First-principles data

* LaB5C (P4mm), (1 1 0) facet, d_slab = 11.8 Å: DFT (LDA) (remark: doubtful: it includes the strain energy of another functional's geometry) γ_surf 2.4 J m⁻²
* SnSi2C3 (Imm2), (100) surface, 8.1 Å film: DFT-PBE ionization potential 5.0 eV
* Ni2Ag3 (C2/m), (1 0 0) facet, d_slab = 7.6 Å: EAM (force field) γ_surf 1.1 J m⁻²
* Nb6BiSb (Pm-3): DFT-PBE density of electronic states g(E) within roughly 0.4 eV on either side of the Fermi level 0.600 states/eV per atom, shear modulus (VRH average) 73.62 GPa, E_VRH 192.3 GPa, maximum phonon frequency at Γ (simulation cell) 225.7 cm⁻¹, formation energy referenced to the Pm-3n phases of Nb3Sb and Nb3Bi 3.317 meV per atom, Poisson's ratio (Voigt–Reuss–Hill average) 0.306